DFT results

Calculations on a (100) slab of Rb2SrSn2Se4 (space group #12) (7.9 Å film) with GGA-PBEsol yield an ionization potential of 4.67 eV.

Calculations on a (100) slab of Mn2Pt5Zn (space group #55) (8.1 Å film) with HSE yield a net magnetic moment of 1.25 μB per atom.

With HSE, we obtain for a (110) slab of Mg2SeTe (space group #122) (8.8 Å film) a calculated smallest direct gap of 3.464 eV.

With GGA-PBEsol, we obtain for a neutral missing O atom (v(O)) (4-fold site) in MgFeCo3O8 (space group #166) (26-atom cell) a density of states within about 0.4 eV of the Fermi level of 0.670 states/eV per atom, a spin polarisation near the Fermi level of -53.06 %, a net spin moment of the cell of 5.976 μB and a largest spin moment on one atom of 1.965 μB.